Computed values

HSE predicts that missing O atom with H added, near the boundary of amorphous HfO2 on amorphous Al2O3 (5.5 Å deep in a-HfO2, measured from interface 1) (remark: one site in one model) has a total spin moment in charge state +1 of 0.00 μ_B, a length of the shortest bond formed by the H atom, with Hf, charge state +1 of 2.192 Å and an IAO charge of the H atom, charge state +1 of -0.37 e. HISS predicts that an N vacancy complexed with added fluorine near the interface of a Si3N4 film with its Si(001) substrate (0.3 Å deep in a-Si3N4, measured from interface 1) (remark: one site in one model; a nearby site is lower; a lower state of another sort isn't counted; the defect moves or rebonds away from this site; includes a wider rearrangement of the stack; not checked against measurements) has a F binding energy at fixed charge state q = +1 (free-atom reference, positive = bound) of 7.57 eV and a binding energy relative to an isolated F atom with the Fermi level at the Si valence band maximum (positive = bound) of 8.15 eV. DD-PBE0 on HSE06 geometries gives the Si_Al–N_i center in wurtzite AlN (charge -1, spin 1/2, about C1 symmetry, nucleus: Al with 4 N at 1.89 to 1.93 Å, 2.7 Å from the atom with the most spin) (remark: this charge is never the stable one) a quadrupole coupling constant CQ(²⁷Al) of -1.91 MHz and a ∫(ρ↑ − ρ↓) dV over the atom's Voronoi cell of 0.088 electrons. r2SCAN with HSE06 band edges gives interstitial Ta in rhombohedral BaTiO3 (space group R3m) (with the pure elements as reservoirs) (remark: a lower state may be missing; the guest may have taken a host atom's site; not checked against measurements) a ΔHf (EF = E_VBM + Eg/2) of -0.61 eV and a favoured charge state with the Fermi energy at the middle of the band gap of 4 e.